DFT results

## CoCl2(10-14) with one added CoCl2 unit, reaction Co* + Cl* + CH4(g) → Co(CH3)* + HCl(g) at the added Co atom (originally bonded to 4 Cl), 1.49 nm² cell
r2SCAN+rVV10 results
remark: not checked against measurements; another spin state is close in energy
energy of reaction for ligand uptake: 1.81 eV

## amorphous-phase HfOF2, reaction HfBr* + F* + HBr(g) → HfBr2* + HF(g) at a top Hf atom (originally bonded to 6 F), 1.39 nm² cell
HSE06-D3(BJ)//r2SCAN+rVV10 results
remark: not checked against measurements; one site of one small amorphous model
energy of reaction for ligand uptake: -0.07 eV

## HfF4(100), reaction Hf(CH3)* + F* + Al(CH3)3(g) → Hf(CH3)2* + AlF(CH3)2(g) at a top Hf atom (originally bonded to 6 F), 1.52 nm² cell
r2SCAN+rVV10 results
remark: not checked against measurements
energy of reaction for ligand uptake: 0.46 eV

## δ-ZnCl2(100), reaction Zn* + Cl* + CH3OH(g) → Zn(OCH3)* + HCl(g) at a top Zn atom (originally bonded to 4 Cl), 1.82 nm² cell
HSE06-D3(BJ)//r2SCAN+rVV10 results
remark: not checked against measurements
energy of reaction for ligand uptake: 0.69 eV

## HfO2(-111) (monoclinic, fluorinated surface, 18.3 F/nm²), reaction HfCl2* + F* + HCl(g) → HfCl3* + HF(g) at a top Hf atom (originally bonded to already come out onto the surface, 6.3 Å from its site, and has 6 F), in a rebuilt form of the surface, 1.31 nm² cell
ωB97M-V//r2SCAN+rVV10 results
remark: not checked against measurements; the surface has many rebuilt forms, and lower ones may exist; the surface is metastable, as it has a lower form
energy of reaction for ligand uptake: 0.24 eV

## (010) surface of fluorinated β-Ga2O3, 11.6 F atoms/nm², reaction Ga(CH3COO)2* + F* + CH3COOH(g) → Ga(CH3COO)3* + HF(g) at a top Ga atom (originally bonded to 3 F and 2 O), 1.37 nm² cell
ωB97M-V//r2SCAN+rVV10 results
remark: not checked against measurements; a state may be metastable; the surface is metastable, as it has a lower form
energy of reaction for ligand uptake: 0.23 eV

## fluorine-terminated bixbyite-type In2O3(111) with a F surface density of 3.4 nm⁻², reaction In(acac)* + F* + Sn(acac)2(g) → In(acac)2* + SnF(acac)(g) at a top In atom (originally bonded to 3 O and 3 F), 1.78 nm² cell
r2SCAN+rVV10 results
remark: not checked against measurements; a state may be metastable
energy of reaction for ligand uptake: -0.01 eV

## ZnF2(110), reaction Zn* + F* + Sn(acac)2(g) → Zn(acac)* + SnF(acac)(g) at a top Zn atom (originally bonded to 5 F), 1.65 nm² cell
rev-vdW-DF2//r2SCAN+rVV10 results
remark: not checked against measurements
energy of reaction for ligand uptake: -0.51 eV